compound	space group	functional	result
MnPd₂Cu	I4/mmm	r²SCAN	magnetic moment 0.0 μB per atom
Hf2ZrZn	P4mm	r²SCAN	mean Bader basin volume (Hf) 20.8 Å³; mean Bader basin volume (Zr) 19.8 Å³; mean Bader basin volume (Zn) 20.6 Å³
Sr₂SeS	P4/nmm	r2SCAN+rVV10	hole mass (in the ab plane) 0.60 m_e; hole mass (along c) 3.0 m_e
Ba₃Sc₂O₅F₂	I4/mmm	r2SCAN shifted to the HSE06 gap	refractive index at 589 nm (across c) 1.91; refractive index at 589 nm (along c) 1.89
Sr₂ZnGa₄Al₃	P-4m2	r²SCAN	reflectance (450 nm) 60 %; reflectance (550 nm) 58 %; reflectance (633 nm) 54 %; reflectance (650 nm) 53 %
α-silver gallate	-	r2SCAN + SOC	valence spin splitting 0.00 meV; valence spin splitting coefficient α 0.00 eV Å; conduction spin splitting 0.00 meV; conduction spin splitting coefficient α 0.00 eV Å
K₂NaRhH₆	P-3m1	r2SCAN shifted to the HSE06 gap	refractive index at 589 nm (across c) 1.71; refractive index at 589 nm (along c) 1.73
CeRuSiH	P4/nmm	r²SCAN	density 6.93 g/cm³